First-principles data

Zr4RhGa (I422, No. 97); r²SCAN; 300 K resistivity of 8-nm-wide square nanowires from r2SCAN, corrected for spin-orbit interaction where applicable: 47.0 μΩ·cm; Drude relaxation time at 300 K (r2SCAN, with any spin-orbit correction): 6.3 fs; ρph(77 K) from Ziman's formula (r2SCAN, with any SOC correction): 15.33 μΩ·cm; bare plasma frequency from the r2SCAN functional, after any correction for spin-orbit effects: 3.13 eV; (1/ρ)(dρ/dT) of the phonon-limited resistivity at 300 K in r2SCAN with any SOC correction: 0.348 % per K; resistivity anisotropy ρ_max/ρ_min: 3.54